Computed values

WC run on Mg4IrCu3 in P4/mmm finished: density of electronic states g(E) within roughly 0.2 eV on either side of the Fermi level = 0.396 states/eV per atom
hybrid DFT (HSE06) run on CuAl2-type Ta2Ni, -3% biaxial strain in the (001) plane finished: density of electronic states g(E) within roughly 0.2 eV on either side of the Fermi level = 0.761 states/eV per atom, strain energy Es = 45.22 meV/atom, half-trace of the in-plane stress tensor (compression negative) = -16.11 GPa